First-principles data

Crystal	Case	Functional	Remark	Length of the new Si-H bond in the product [Å]
Si(100)-(2×1) slab fully H-capped at the dimers, one H per dimer atom	etch step (*Si)2(*SiH)SiH + H(g) → (*Si)2SiH2 + *SiH• (H• breaking the Si-Si dimer bond), lateral cell area of 1.18 nm²	r2SCAN+rVV10	-	1.50
H/Si0.5Ge0.5(100)-(2×1) at a coverage of one H on each dimer atom	etch step (*Si)GeH3 → *SiH + GeH2(g) (GeH2 leaving; once the site has reacted with 2 H2), starting coordination of the Ge site: 3 H at 1.53, 1.53, 1.54 Å + 1 Si at 2.39 Å, scissile bonds 1.53 and 2.39 Å, A_cell = 1.22 nm²	r2SCAN+rVV10	may include the relief of strain in an etched pit; one random arrangement of the alloy	1.49